Simulation summary

Compound & Space group & System & Method & Remark & Result \\
\hline
CdAl4Sb4S (11-20) & No. 160 & 6.5 Å thin film & r2SCAN & - & specific surface energy 0.62 J/m2 \\
Cs4SnPb3Br12 & No. 87 & - & TPSS & doubtful: it includes the strain energy of another functional's geometry & formation energy per atom -1.39 eV atom⁻¹ \\